DFT results

| Crystal | Space group | Case | Functional | Maximum atom-resolved spin moment [μB] | Elastic strain energy [meV/atom] | τ [GPa] |
|---|---|---|---|---|---|---|
| U3O8 (triuranium octoxide) | P-31m, trigonal | strained +5.4% in shear between [1-100] and [11-20] | r²SCAN | 0.898 | -6.498 | 2.888 |